ZrNb5N6 (Cmmm), at 6 GPa
functional: PET-MAD-S 1.6 (machine-learned potential)
cell volume per atom: 11 Å^3/atom

Si7C (P-43m), +3.6% shear strain between [110] and [001]
functional: GGA-PBEsol
average nearest-neighbor distance ⟨d$_{NN}$⟩: 2.114 angstrom
shortest C–X distance (X in the first shell): 1.986 angstrom
maximum distance from C to its first-shell neighbors: 2.017 angstrom

TiHfGe$_2$ (Pmma), +1.5% biaxial strain in (001), no Poisson relaxation
functional: GGA-PBE
average nearest-neighbor distance ⟨d$_{NN}$⟩: 2.743 angstrom
shortest Hf–X distance (X in the first shell): 2.743 angstrom
maximum distance from Hf to its first-shell neighbors: 2.743 angstrom

ilmenite-type magnesium metastannate
functional: MACE-MPA-0 (machine-learned potential)
cell volume per atom: 12 Å^3/atom